monoclinic YScInN₃ in C2/m, C2/m chemical order, 57% hetero-pairs by PET-OMAD-S (machine-learned potential) => energy difference ΔE with respect to the C2/m arrangement having 71% dissimilar-atom pairs -12.45 meV atom⁻¹